Simulation summary

Co2ZrSi2 (I4/mmm), -1.5% biaxial strain in the (100) plane
functional: r2SCAN
remark: doubtful
energy relative to the unstrained cell: 7.436 meV/atom